DFT results

amorphous In-Ga-Zn oxide (In:Ga:Zn = 10:1:1), Ga atom (bonded to 4 O; 2.94 Å from the defect) at interstitial H (charge -1; as a hydroxyl; nearest metals In at 2.4 Å, In at 2.7 Å, In at 2.8 Å, Ga at 2.9 Å and In at 3.4 Å) by LAK on r2SCAN geometries (remark: such values missed their lab check; a learned potential made the glass; the structure isn't a minimum in HSE06; it may ionize in a larger cell; metals trap two of the electrons, and in HSE06 such forms are almost never as stable as charge +1; includes a lasting rearrangement of the glass) → quadrupole coupling C_Q of ⁷¹Ga -16.3 MHz
non-crystalline Ga-Zn oxide of metal composition Ga:Zn = 5:1, Ga atom (bonded to 4 O; 2.98 Å from the defect) at an O vacancy (charge 0; the missing O was bonded to 3 Ga; nearest metals Ga at 1.3 Å, Ga at 1.4 Å, Ga at 3.0 Å, Ga at 3.2 Å and Ga at 3.5 Å) by HSE06 on r2SCAN geometries (remark: such values missed their lab check; a learned potential made the glass; includes a lasting rearrangement of the glass) → quadrupole coupling C_Q of ⁷¹Ga 16.5 MHz
amorphous In-Ga oxide (In:Ga = 2:1), Ga atom (bonded to 5 O at 1.85 to 2.07 Å), defect-free, quenched sample 5 by HSE06 on r2SCAN geometries (remark: such values missed their lab check; a learned potential made the glass) → quadrupole coupling C_Q of ⁷¹Ga 13.9 MHz
non-crystalline In-Ga oxide of metal composition In:Ga = 1:5, Ga atom (bonded to 4 O at 1.80 to 1.88 Å) (the higher in coupling of 2 such), melt-quench model no. 7, without defects by r2SCAN (remark: such values missed their lab check; a learned potential made the glass) → quadrupole coupling C_Q of ⁷¹Ga -19.6 MHz, field-gradient asymmetry η 0.25
amorphous phase of In-Ga-Zn-O with 2:3:1 cation stoichiometry, Ga atom (bonded to 5 O; 2.76 Å from the defect) at an O vacancy (charge 0; the missing O was bonded to 2 In and 2 Ga; nearest metals Ga at 1.6 Å, In at 1.8 Å, In at 2.5 Å, Ga at 2.8 Å and Zn at 2.9 Å) by LAK on r2SCAN geometries (remark: such values missed their lab check; a learned potential made the glass) → quadrupole coupling C_Q of ⁷¹Ga 14.8 MHz
amorphous phase of In-Ga-Zn-O with 1:3:2 cation stoichiometry, Ga atom (bonded to 5 O; 3.22 Å from the defect) at an O vacancy (charge 0; the missing O was bonded to 1 Ga and 3 Zn; nearest metals Zn at 1.2 Å, Ga at 1.4 Å, Zn at 3.0 Å, Zn at 3.2 Å and Ga at 3.2 Å) by HSE06 on r2SCAN geometries (remark: such values missed their lab check; a learned potential made the glass; includes a lasting rearrangement of the glass) → quadrupole coupling C_Q of ⁷¹Ga -16.5 MHz
amorphous In-Ga-Zn oxide (In:Ga:Zn = 1:4:1), Ga atom (bonded to 4 O; 3.18 Å from the defect) at an O vacancy holding two H (charge 0; as two H on metals; the missing O was bonded to 3 Ga; nearest metals Ga at 2.1 Å, Ga at 2.3 Å, Ga at 2.9 Å, Zn at 3.0 Å and Ga at 3.2 Å) by HSE06 on r2SCAN geometries (remark: such values missed their lab check; a learned potential made the glass; includes a lasting rearrangement of the glass) → quadrupole coupling C_Q of ⁷¹Ga 33.8 MHz
amorphous phase of In-Ga-Zn-O with 4:2:3 cation stoichiometry, Ga atom (bonded to 4 O; 2.44 Å from the defect) at an O vacancy with one H 2.2 Å away (charge -1; as H on metal; the missing O was bonded to 2 In and 2 Ga; the metals nearest to the vacant site are In at 1.5 Å, Zn at 1.7 Å, In at 2.3 Å, Ga at 2.8 Å and Ga at 3.7 Å) by r2SCAN (remark: such values missed their lab check; a learned potential made the glass; metals trap two of the electrons, and in HSE06 such forms are almost never as stable as charge +1) → quadrupole coupling C_Q of ⁷¹Ga 19.6 MHz, field-gradient asymmetry η 0.25